DFT results

| crystal | symmetry | case | functional | remark | result |
|---|---|---|---|---|---|
| Au1 Ni2 Pt3 | No. 123 | - | DFT (PBEsol) | - | bulk modulus K 239 GPa |
| Sr2Pt3ZnGe4 | P-4m2 | - | optPBE-vdW | doubtful: it includes the strain energy of another functional's geometry | E_f -0.69 eV/atom |
| Ba1 Pt1 Zn1 | No. 194 | neutral zinc on the platinum site (ZnPt), periodic cell with 36 atoms | r2SCAN+SOC | - | average DOS within approximately ±0.4 eV of the Fermi level 0.463 states/eV per atom |
| ordered In0.25Al0.75N | No. 160 | (11-20)-oriented surface, 6.4 Å slab | HSEsol+SOC | - | computed band gap 2.49 eV |
| delta-WN | No. 187 | strontium-for-tungsten substitution (SrW), 1 of 18 replaced | DFT (r2SCAN) | - | energy of substitution -0.82 eV |
| ZrReS4 | C2/m | sheet, 3 layers | BEEF-vdW | - | average DOS within approximately ±0.2 eV of the Fermi level 0.397 states/eV per atom |
| Ge4 Ni3 Pd3 Pt2 Si4 | No. 107 | - | DFT (PBEsol) | - | average DOS within approximately ±0.4 eV of the Fermi level 0.295 states/eV per atom; mixing energy relative to PtNi3Ge2Si2 and PtPd3Ge2Si2 in the Pmm2 structure 17.02 meV/atom |
| Se6 V1 Zr2 | No. 148 | two-dimensional crystal, 1 layer thick | r2SCAN+D3(BJ) | - | work function φ 5.86 eV |
| Co1 Ni2 Si4 V2 | No. 156 | (11-20)-oriented surface, 5.6 Å slab | DFT (r2SCAN) | doubtful | ⟨d_NN⟩ 2.283 angstrom; geometric slab thickness excluding atomic radii 4.541 angstrom; shortest nearest-neighbor distance 2.225 angstrom |
| TiSi3C4 | Amm2 | V substituting for Ti, 1 in 6 | hybrid DFT (HSE06) | doubtful | computed largest E_g near the Fermi energy 1.364 eV |
| powellite (CaMoO4) | - | nickel-for-molybdenum substitution (NiMo), 1 of 4 replaced | DFT (r2SCAN) | - | net spin magnetisation per cell 4 μB; largest on-site spin moment 1.359 μB |
| As2 Zr3 | No. 62 | (100)-oriented surface, 10.5 Å slab | TASK | - | average DOS within approximately ±0.2 eV of the Fermi level 0.672 states/eV per atom |
| Zr2InGa2 | P4/mbm | neutral Zr vacancy, 30-atom cell | DFT (PBEsol) | - | average DOS within approximately ±0.4 eV of the Fermi level 0.446 states/eV per atom |
| Bi1 Ga2 Mg5 | No. 139 | - | PET-MAD-S 1.6 (machine-learned potential) | - | bulk modulus K 50 GPa |
| Al3 Au2 Ni1 Sc2 Zr1 | No. 38 | - | DFT (PBEsol) | - | computed band gap 0.00 eV |
| In1 Mg1 Sc2 | No. 47 | neutral scandium vacancy (VSc), 32-atom supercell, referenced to the pure elements | PET-MAD-S 1.6 (machine-learned potential) | - | formation enthalpy 1.69 eV |
| Be1 Ge1 Li2 | No. 44 | - | OFR2 | - | V/N 12.1 Å^3/atom |
| Ga1 La1 Pd4 Zn7 | No. 8 | dopants far apart | DFT (PBEsol) | - | average DOS within approximately ±0.4 eV of the Fermi level 0.459 states/eV per atom; energy of the pair relative to the two isolated defects 0.035 eV |
| Ga2 Ru2 Sc1 | No. 127 | cadmium-for-gallium substitution (CdGa), 1 of 12 replaced | N12 | doubtful: it includes the strain energy of another functional's geometry | energy of substitution 1.72 eV |
| Ag1 Au2 Pd7 Sn2 | No. 8 | - | DFT (r2SCAN) | - | computed band gap 0.00 eV |
| Zr7C2N5 | P-1 | O substituting for N (site 1 of 3), 1 in 10 | DFT (PBEsol) | - | average DOS within approximately ±0.4 eV of the Fermi level 0.295 states/eV per atom |
| orthorhombic CaSnO3 | - | (100)-oriented surface, 11.4 Å slab | DFT (r2SCAN) | - | EA 4.33 eV |
| Pt3In2 | P63/mmc | Sn substituting for In (site 1 of 3), 1 in 16 | MS1 | - | average DOS within approximately ±0.4 eV of the Fermi level 0.214 states/eV per atom |
| CuZn2GaSe4 | R3m | neutral Ga vacancy, 32-atom cell | DFT (PBEsol) | - | average DOS within approximately ±0.4 eV of the Fermi level 0.299 states/eV per atom |
| Hf1 Pt1 Sr1 | No. 129 | (100)-oriented surface, 9.3 Å slab | DFT-LDA | - | average DOS within approximately ±0.2 eV of the Fermi level 1.209 states/eV per atom |
| Al4 In2 P1 Sb5 | No. 1 | neutral phosphorus on the aluminum site (PAl) (site 1 of 4), 24-atom supercell, referenced to the pure elements | DFT (r2SCAN) | - | formation enthalpy 2.10 eV |
| Co3PdNi2 | P3m1 | (11-20) surface, 3.8 Å film | SOGGA | - | net magnetization 1.25 μB/atom |
| Mo1 Si1 Zr1 | No. 62 | - | rSCAN | - | average DOS within approximately ±0.4 eV of the Fermi level 0.435 states/eV per atom |
| Co11 Si5 | No. 221 | - | hybrid DFT (HSE06) | doubtful: it includes the strain energy of another functional's geometry | E_f -0.32 eV/atom |
| Cl6 K2 Pu1 | No. 12 | (001)-oriented surface, 12.0 Å slab | hybrid DFT (HSE06) | - | net magnetization 0.44 μB/atom |
| NbMo2Pt | Ama2 | (110) surface, 6.1 Å film | hybrid DFT (HSE06) | - | average DOS within approximately ±0.2 eV of the Fermi level 0.607 states/eV per atom |
| CuInSn | R-3m | (11-20) surface, 6.7 Å film | hybrid DFT (HSE06) | doubtful: it includes the strain energy of another functional's geometry | γ_surf 0.64 J/m² |